Computed values

fluorinated (001) surface of monoclinic HfO2 with a bridging F coverage of 7.6 nm⁻², F atom (bonded to Hf of the surface) of reacted ClF3 (split into ClF2 (on O) and F (on Hf)), coverage 0.95 per nm²
functional: PBEsol ΔSCF on r2SCAN+rVV10 geometries
remark: not checked against measurements; one of several forms of this termination; the surface is metastable, as it has a lower form; other products may be lower
core-level F 1s binding-energy shift relative to F bonded to Cl in gaseous ClF3, a mean over 3 such atoms: -3.24 eV

H-terminated Si(100)-(2×1) (one H per dimer atom), F atom (bonded to Si of the surface) of reacted hexafluorobutadiene (split into C4F5 (on Si) and F (on Si)), coverage 0.85 per nm²
functional: r2SCAN ΔSCF on r2SCAN+rVV10 geometries
remark: not checked against measurements; other products may be lower
EB(F 1s) minus EB of F bonded to C in gaseous C4F6 (F–C 1.35 Å): -3.21 eV
initial-state part of the F 1s shift (relative to F bonded to C in gaseous C4F6, F-C 1.35 Å): -1.23 eV
final-state (screening) part of the F 1s shift (relative to F bonded to C in gaseous C4F6, F-C 1.35 Å): -1.98 eV

bromellite (BeO), fluorine-on-oxygen substitution, charge -1, atom: F with 3 Be at 1.49 to 1.77 Å, part of the defect
functional: r2SCAN ΔSCF
remark: such values missed their lab check, which had only other elements
F 1s core-level shift with respect to F_O in the +1 charge state: -3.35 eV
F 1s initial-state CLS vs. F_O (q = +1): -3.42 eV
F 1s XPS shift due to final-state effects (referenced to fluorine substituting for oxygen in the +1 charge state): 0.07 eV

α-cristobalite SiO2(101) with 4.9 Q³ silanols/nm², F atom (in F4H3N2W; bonded to W; accepting an H bond from O; one of 3 alike) of the adsorbed product of the step O-WF5* + N2H4 → O-WF4(NHNH2)* + HF (earlier: WF6 binds at O-H and loses F as HF), coverage 0.61 per nm²
functional: PBEsol ΔSCF on r2SCAN+rVV10 geometries
remark: not checked against measurements; the product may have lower forms
F 1s core-electron binding energy shift (ΔCEBE) relative to F bound to W in an isolated WF6 molecule: -2.45 eV